First-principles data

Within PBE0-D3(BJ)/SMD//B3LYP-D4, the wet-etch step in which HCl in water breaks the In-Sb bond of the InSb cluster model In(OH)2(H2O)-SbH2 (3 further explicit waters, etchant at 1 mol/L, its parts already together, a path on which the metal first binds the new group) (remark: this method missed its lab check; includes the metal's uptake of water; the metal may hold too few waters) is found to have a Gibbs energy of the 2nd intermediate with respect to the infinitely separated reactants at 25 °C (bond retained, new group other than water coordinated to the metal) of 14.5 kJ/mol.